{"formula": "C16H30Si2", "sg": "P-1, No. 2", "case": "1.5 GPa", "xc": "HSE06+D3(BJ)", "theoretical band gap [eV]": 4.75}
{"formula": "Ti2AlC MAX phase", "case": "(10-10)-plane biaxial strain: +4.5%, cell clamped out of plane", "xc": "r²SCAN", "density of states within about 0.2 eV of the Fermi level [states/eV per atom]": 0.334, "energy relative to the unstrained cell [meV/atom]": 57.85, "mean in-plane stress, positive in tension [GPa]": 13.29}
{"formula": "Rb2Ag2HfTe4", "sg": "C2/m", "xc": "PET-OMat-S (machine-learned potential)", "formation energy [eV/atom]": -0.71}
{"formula": "Ni2CoAl3", "sg": "P3m1", "xc": "mBEEF", "theoretical band gap [eV]": 0.00}